At the PET-OMat-S+D3(BJ) (machine-learned potential) level, Rb2Pd3Se4 [Fddd] (-0.5% [010] uniaxial strain) shows a volume of 26.2 Å³ per atom.